{"compound": "BaCuPTe4", "space_group": "I-4", "method": "HSE06", "electron effective mass [electron masses]": 1.14}
{"compound": "SrRuAl2", "space_group": "Cmcm", "method": "MACE-MPA-0 (machine-learned potential)", "bulk modulus [GPa]": 51}